Computed values

formula, symmetry, method, remark, E_form [eV atom⁻¹]
Y2Co5Sb2, #123, DFT-LDA, -, -0.12
AgAu3Ga4O8, #166, r²SCAN+D3(BJ), doubtful: it includes the strain energy of another functional's geometry, -1.42
Pu3Cd, #99, rev-vdW-DF2, doubtful: it includes the strain energy of another functional's geometry, -0.11
Ca2OPo, #129, DFT (r2SCAN), -, -2.41
SrMg2InGe, #107, DFT (r2SCAN), -, -0.47
HfVSi, #129, SevenNet-0 (machine-learned potential), -, -0.74
CuAlS2, P42/m, hybrid DFT (HSE06), -, -0.87
MoCu3, #194, TM, doubtful: it includes the strain energy of another functional's geometry, 0.35
Zr4Ag3Au5, #107, DFT (PBEsol), -, -0.32
Cu4In3Sn3Sb2, R3m, hybrid DFT (HSE06), -, 0.01
La3Li2Sn2, Immm, MACE-MPA-0 (machine-learned potential), -, -0.49
La2Bi, I4/mmm, DFT (PBEsol), -, -0.78
Cu3ScAl2Se6, #5, rVV10, -, -0.66
Na2LaYS4, P2/m, DFT (PBEsol), -, -1.87
Pb2CdZnSe4, #6, PET-OMat-S (machine-learned potential), -, -0.52
CuTePSe, #160, PBEsol+D3(BJ), doubtful: it includes the strain energy of another functional's geometry, 0.17